DFT results

The (10-10) surface of Mg3Y3RhPd2 (space group P-62m) (12.6 Å film) was studied in PBEsol, where its surface energy equals 1.22 J/m2.
Within PBEsol, Li2ZnSiS2Te2 (space group C2) is found to have a volume of 22.8 Å³/atom.
a Ba4Bi2S(001) slab (space group C2/m) (thickness t = 8.4 Å) was studied in HISS+SOC, where its calculated band gap equals 0.86 eV.
Within BLYP, aluminum-site indium (next to 4 Sb) in GaAl2PSb2 (space group P3m1) (1 of 18 replaced) (remark: doubtful: it includes the strain energy of another functional's geometry) is found to have a substitution energy of 0.75 eV.
MgV2O4 (space group Imma) was studied in r2SCAN, where its lattice constant a equals 5.840 Å, its lattice constant b equals 5.935 Å and its lattice constant c equals 8.476 Å.
Selenium-site bismuth (site 3 of 6) in ordered In0.625Ga0.375Te0.25Se0.75 (space group P1) (1 of 12 replaced) was studied in optB88-vdW (remark: doubtful), where its net spin moment of the cell equals 0.334 μB and its largest spin moment on one atom equals 0.116 μB.
HfScNi2Al10 (space group I4/mmm) was studied in HSE06 (remark: doubtful: it includes the strain energy of another functional's geometry), where its energy of mixing from HfNiAl5 and ScNiAl5 in the P4/mmm structure equals -0.705 meV/atom.
Within PBEsol, a (110) film of LaIn (about 14 Å thick, with Ag for the outermost In) is found to have a density of states within about 0.2 eV of the Fermi level of 0.743 states/eV per atom.
A (010) film of Ca2VO4 (ca. 14 Å thick, in the ordered crystal's own setting) was studied in r2SCAN, where its electron affinity equals 1.84 eV.
Bi3Sb3O3AsS5 (space group Cm) (near pair) was studied in PBEsol+D3(BJ) (remark: doubtful: it includes the strain energy of another functional's geometry), where its interaction energy of the pair (negative for attraction) equals 0.051 eV.
Within PBEsol, phosphorus-site tin in LiHAlPO5 (space group P-1) (1 of 4 replaced) is found to have a net spin moment of the cell of 1 μB and a largest spin moment on one atom of 0.396 μB.
Within PET-OMat-S (machine-learned potential), a neutral yttrium-site vacancy in Y2Fe2CSi2 (space group C2/m) (28-atom cell, chemical potentials of the pure elements) is found to have a defect formation energy of 3.94 eV.
A neutral gallium-site vacancy (site 3 of 3) in Ba2In3Ga4Sn (space group P-4m2) (30-atom simulation cell) was studied in r2SCAN+D3(BJ)-ATM+SOC, where its density of states within about 0.4 eV of the Fermi level equals 0.338 states/eV per atom.
a LaYPd2In4(010) slab (space group Amm2) (thickness t = 4.6 Å) was studied in HSE06, where its work function equals 3.86 eV.
Within PBEsol, Rb2AgVSe4 (space group Fddd) is found to have a calculated smallest direct gap of 1.161 eV.
Within SOGGA11, Cs2LiDyBr6 (space group P4/mmm) is found to have a net moment of 0.50 μB/atom.
Within optB88-vdW, a neutral interstitial nitrogen atom in AgAl2Te4 (space group P-42m) (28-atom cell, chemical potentials of the pure elements) (remark: doubtful: it includes the strain energy of another functional's geometry) is found to have a defect formation energy of 0.56 eV.
Within PBEsol, neutral aluminum on the gallium site (site 1 of 2) in Ga4Al3As7 (space group P1) (42-atom cell, chemical potentials of the pure elements) is found to have a defect formation energy of -0.25 eV.
Rb3KIn4Sb4H4 (space group R3m) was studied in PBEsol0, where its calculated band gap equals 1.95 eV.
Within r2SCAN, Ru2PtGa3 (space group P4/mmm) is found to have a density of states within about 0.4 eV of the Fermi level of 0.442 states/eV per atom.
Ir3Fe2Ni2 (space group Cmcm) was studied in PBEsol, where its calculated band gap equals 0.00 eV.
LaPdGeP (space group P4/nmm) was studied in r2SCAN+SOC (remark: doubtful: it includes the strain energy of another functional's geometry), where its energy of formation equals -1.08 eV/atom.
Within r2SCAN, a SrCu3Si2(10-10) slab (space group P6_3/mmc) (thickness t = 7.0 Å) is found to have a surface energy of 1.35 J/m2.
a NbW(110) slab (space group Amm2) (thickness t = 8.3 Å) was studied in HSE12s, where its calculated band gap equals 0.00 eV.
Within r2SCAN+rVV10, Pd substituting for Ta in Ta2O5 (space group Cmmm) (1 in 8) is found to have a substitution energy of 11.77 eV.
A neutral Se vacancy (site 1 of 2) in Hg7Se2Te5 (space group Cm) (42-atom cell, from the pure elements) was studied in PBEsol, where its defect formation energy equals 1.47 eV.
ordered Sn0.6Si0.4 (space group Imma) was studied in GFN1-xTB (tight binding), where its shear modulus (Hill average) equals 20.61 GPa, its Young's modulus (Hill average) equals 56.01 GPa, its Poisson's ratio (Hill average) equals 0.359, its Vickers hardness (empirical estimate) equals 3.111 GPa, its longitudinal speed of sound in a polycrystal equals 4.402 km/s and its transverse speed of sound in a polycrystal equals 2.064 km/s.
a HfTiMoCu(110) slab (space group P4mm) (thickness t = 9.1 Å) was studied in LDA (remark: doubtful: it includes the strain energy of another functional's geometry), where its surface energy equals 2.24 J/m2.
Within r2SCAN, a neutral chlorine-site vacancy in Ag2PbMnCl6 (space group R-3) (30-atom simulation cell) is found to have a mean outward shift of the defect site's first shell of neighbours of -0.456 Å and a largest shift of a host atom of 1.351 Å.
a PtBiSe(001) slab (space group P2_13) (thickness t = 6.4 Å) was studied in HISS, where its calculated band gap equals 0.72 eV. Measurements on bulk PtBiSe (pyrite type) find a band gap of 0 eV (a metal, no gap).
Within LDA, a Mg2GaGe(010) slab (space group P2_1/m) (thickness t = 4.0 Å) (remark: doubtful: it includes the strain energy of another functional's geometry) is found to have a surface energy of 0.78 J/m2.
Selenium-site antimony in GaPSe4 (space group P-42c) (1 of 32 replaced) was studied in r2SCAN+D3(BJ), where its lattice constant a equals 6.129 Å, its lattice constant c equals 8.899 Å, its mean distance from the doped site to its 2 nearest neighbours equals 2.609 Å and its change in volume per atom equals 1.041 %.